DFT results

r2SCAN gives trigonal Be1 Cu1 Ga1 Se4 Sr1 (space group P3$_{1}$, No. 144) a heat of formation of -1.1 eV atom⁻¹.